First-principles data

With DFT (PBEsol), we obtain for Mn$_{2}$Pd$_{3}$Al (P4mm) (alternating spin-up and spin-down (001) planes) a DOS within ~0.4 eV of E$_{F}$ of 0.549 states/eV per atom, a spin polarization near E$_{F}$ of 11.77 %, a largest single-site spin moment (m$_{max}$) of 3.642 μ_B and a ΔE vs. FM start of 14.52 meV per Mn atom.
With r2SCAN meta-GGA, we obtain for Pt5SSe8Te (P3m1) (+2% biaxial strain in the (0001) plane) a DOS within ~0.4 eV of E$_{F}$ of 0.283 states/eV per atom.
Calculations on CaCu$_{2}$O$_{3}$ (Pmmn) with optB88-vdW yield a DOS within ~0.4 eV of E$_{F}$ of 0.299 states/eV per atom.
With DFT (PBEsol), we obtain for HfTi$_{2}$PdNi$_{3}$As$_{4}$ (Pm) a DOS within ~0.4 eV of E$_{F}$ of 0.401 states/eV per atom, a Voigt–Reuss–Hill shear modulus of 68.09 GPa, a Young's modulus (Voigt–Reuss–Hill average) of 177.8 GPa, a ν (Hill average) of 0.306, a v$_{L}$ (polycrystal) of 5.351 km/s and a transverse sound velocity v$_{t}$ of the polycrystalline aggregate of 2.831 km/s.
Calculations on TaO (I$\bar{4}$m2) (cell parameters taken from VO) with HSE06 hybrid DFT yield a DOS within ~0.4 eV of E$_{F}$ of 0.603 states/eV per atom.
Calculations on PdNi$_{6}$Co$_{2}$In$_{3}$ (P3m1) with r2SCAN meta-GGA yield a DOS within ~0.4 eV of E$_{F}$ of 0.849 states/eV per atom, a spin polarization near E$_{F}$ of -41.58 % and a largest single-site spin moment (m$_{max}$) of 1.700 μ_B.
With r2SCAN meta-GGA, we obtain for Pt$_{2}$NiCu$_{9}$ (Cmmm) (biaxial ε$_{∥}$ = +4.5%, (001) plane) a DOS within ~0.4 eV of E$_{F}$ of 0.495 states/eV per atom, a strain energy E$_{s}$ of 14.03 meV atom⁻¹ and an avg. in-plane stress (+ = tension) of 3.635 GPa.
Calculations on Zr$_{4}$TiTaN$_{6}$ (Amm2) (+2% (100) biaxial strain, out-of-plane dimension fixed) with r2SCAN meta-GGA yield a DOS within ~0.4 eV of E$_{F}$ of 0.328 states/eV per atom, a strain energy E$_{s}$ of 17.78 meV atom⁻¹ and an avg. in-plane stress (+ = tension) of 12.32 GPa.
Calculations on MgLu2B6 (P6/mmm) (P6/mmm order with 67% unlike pairs) with rev-vdW-DF2 yield a DOS within ~0.4 eV of E$_{F}$ of 0.257 states/eV per atom.
With optPBE-vdW, we obtain for Mg$_{6}$Pt$_{8}$ZnCd (Cmmm) a DOS within ~0.4 eV of E$_{F}$ of 0.227 states/eV per atom.
Calculations on V5S4Se6 (P3m1) (-2.4% uniaxial strain along [1-100]) with HSE06+D3(BJ) yield a DOS within ~0.4 eV of E$_{F}$ of 0.408 states/eV per atom.
Calculations on C6H12AgN2O8 (P-1) (P = 4 GPa) with rVV10 (remark: doubtful: the average over energy may be far from the value at the Fermi level itself, and can even change the other way) yield a DOS within ~0.4 eV of E$_{F}$ of 0.098 states/eV per atom.